Simulation summary

## clean TiN(100), ordered monolayer of the phosphonic acid C18H39O3P (R-PO(OH)2 → RPO3* + H2, R = octadecyl), coverage 3.74 molecules nm⁻², 1 per surface cell
r²SCAN+rVV10 on rev-vdW-DF2 geometries results
remark: not checked against measurements
per-molecule reaction energy ΔE<sub>r</sub> (from the uncoated surface and gaseous reactant, ΔE<sub>r</sub> < 0 favorable): -4.50 eV
substrate work function before coating: 2.80 eV